Simulation summary

gaseous AsMe2(iBu) / PBE0-D3(BJ) / shortest As–C bond distance between the central atom and a ligand 1.964 angstrom / maximum As-C distance between the central atom and its ligands 1.974 angstrom / intrinsic atomic orbital partial charge on the central arsenic 0.54 e / QTAIM charge on the central As 0.89 e
gaseous AsMe2(CF3) / PBE0-D3(BJ) / shortest As–C bond distance between the central atom and a ligand 1.958 angstrom / maximum As-C distance between the central atom and its ligands 2.007 angstrom / intrinsic atomic orbital partial charge on the central arsenic 0.53 e / QTAIM charge on the central As 0.94 e